First-principles data

HSE06 on r2SCAN geometries gives a Ga atom (bonded to 4 O and 1 H; to 5 O without the defect; 1.78 Å from the defect) at an O vacancy holding one H (charge +1; as H on metal; the missing O was bonded to 3 Ga; nearest metals Ga at 1.7 Å, Ga at 2.1 Å, Ga at 2.2 Å, Ga at 3.4 Å and Ga at 3.6 Å) in non-crystalline In-Ga oxide of metal composition In:Ga = 1:5 (remark: such values missed their lab check; a learned potential made the glass; the structure isn't a minimum in HSE06; the sign means little, as η is near 1) a NQCC C_Q for Ga-71 of 31.9 MHz.

PBE0-D3(BJ)//ωB97X-D3(BJ) gives the gas-phase silylation WH2Cp2 + SiHCl3 → WH(SiCl3)Cp2 + H2 (remark: not checked against measurements) an activation enthalpy ΔH‡ at 298 K for the singlet pathway from isolated reactants of 144.3 kJ/mol.

r2SCAN on r2SCAN+rVV10 geometries predicts that a surface Ni atom (bonded to 9 Ni, and to Cl and Mo of the adsorbate; 0.1 Å above the adsorbate-free surface's top heavy atom; one of 2 alike) beside the adsorbed product of the step MoCl5 → MoCl4* + Cl* on Ni(111) (clean surface) (areal coverage of 1.20 per square nanometer) (remark: the product may have lower forms) has a Ni Bader charge (ground state) of 0.11 e, a Bader charge on Ni in the core-hole state, including the charge of the hole of 0.24 e, a ground-state local spin moment of Ni of 0.77 Bohr magnetons and a local spin moment of Ni in the presence of the core hole of -0.03 Bohr magnetons.

r2SCAN ΔSCF on HSE06 geometries gives a Si atom (bonded to 4 N at 1.68 to 1.85 Å; 2.4 Å from the defect's centre; 1.6 Å into the amorphous Si3N4 from the interface at the N face (000-1) of Al0.25Ga0.75N) at an N vacancy (charge +3; 0.8 Å into the Al0.25Ga0.75N from the interface at the N face (000-1) of Al0.25Ga0.75N) in a stack of polar-oriented Al0.25Ga0.75N with Si3N4 overlayers (remark: atoms' shifts narrowly missed their lab check; one small model of the interface; a final state kept from drawing electrons into an empty level; the frozen core made Si's shifts 12% too large in test molecules) a Si 2p binding energy shift relative to the average inside the defect-free amorphous Si3N4 of 1.63 eV.